First-principles data

## an extra Ru atom in amorphous SiO2 with one OH group to six Si, charge -1, mean over cells' lowest sites
r²SCAN results
remark: the glass is a bond-switching model
net Bader charge of Ru: 0.23 e
total magnetization: 1 μ_B

## amorphous sp²-bonded BN, one Xe atom, at one cell's lowest site, centred 3.22 Å from the nearest atom of the undisturbed glass, closest contact Xe to B 3.23 Å
r²SCAN+rVV10 results
remark: not checked against measurements; the glass is a bond-switching model
energy of solution from the gas phase (negative if energetically favourable): -0.45 eV
zero-point energy (ZPE) contribution to the energy of solution: 0.01 eV

## the reaction AlBrCl2* → AlCl2* + Br* on Al/Sc-terminated Al3Sc(111)
RPBE//rev-vdW-DF2 results
remark: this method puts whole depositions too far uphill
reaction energy E_rxn, non-interacting separate adsorbates: -0.22 eV

## amorphous ternary oxide containing gallium and zinc in a mole ratio of 1 to 1, O atom (bonded to 2 Ga and 2 Zn; 2.71 Å from the defect) at interstitial H (charge -1; as H on metal; nearest metals Zn at 1.6 Å, Ga at 2.2 Å, Ga at 2.4 Å, Ga at 2.9 Å and Ga at 3.0 Å)
r²SCAN results
remark: such values missed their lab check; a learned potential made the glass; usually not the lowest form at this charge
¹⁷O QCC (C_Q): 2.67 MHz
electric-field-gradient (EFG) asymmetry η: 0.24

## the reaction SiH2N(CH3)2* → N(CH3)2* + SiH2* on Ni/Si-terminated NiSi(111)
harmonic transition-state theory on optB88-vdW//rev-vdW-DF2 results
remark: the same calculation in rev-vdW-DF2 missed its lab check on barriers
log10 kf(200 °C) in s⁻¹: 6.8
log10 kf(300 °C) in s⁻¹: 7.9
log10 kf(400 °C) in s⁻¹: 8.7
log10 of the reverse rate constant in s⁻¹ at 300 °C, per site at unit coverages: 6.2

## native molybdenum oxide, modeled as amorphous MoO₃ with 4.1 OH groups per nm², compared with amorphous HfO₂ with 6.7 OH groups per nm², initial uptake of MoO2Cl2 after the inhibitor butanethiol (100 Pa; a layer with a one-molecule gap in each cell wherever it stays), at 10 Pa precursor
transition-state theory on r²SCAN+rVV10 (no better than guessing on published processes) results
remark: this method missed its lab check on sticking probabilities; first steps on ideal surfaces, not a film's selectivity; one patch of a glass that a learned potential made; the limits are for a further step that takes 1 s or no time; this approach missed its lab check on selectivity; uptake on oxidised Mo is rough
lower bound on log₁₀(r_Mo,ox/r_HfO₂) for oxidized Mo at 250 °C: -5.6
log10(rox-Mo/r_HfO₂) upper bound (250 °C): -1.0

## gaseous ZnCl(OMe)⁺, doublet, cation of: chloro(methoxo)zinc
ωB97X-D3(BJ) results
Hirshfeld charge on Zn: 0.77 e
Hirshfeld charge on Cl: -0.15 e
sum of Hirshfeld atomic charges over the OCH3 ligand: 0.38 e
Hirshfeld atomic spin population of zinc: 0.02
Hirshfeld atomic spin population of chlorine: 0.00
OCH3 group spin population (Hirshfeld): 0.97

## reaction Mo((CH3)3CN)2Cl2* + BH2* → Mo((CH3)3CN)2Cl* + BH2Cl* on Mo(110)
rev-vdW-DF2 results
Mo-Cl separation at the saddle point for the dissociating bond: 3.20 Å
transition-state Cl–B distance for the bond being formed: 2.17 Å
abs(ν_imag) at the TS, rigid slab: 203 cm⁻¹
q_Bader(ads) at the TS: -2.39 e
ZPE(TS) − ZPE(reactant state): -0.01 eV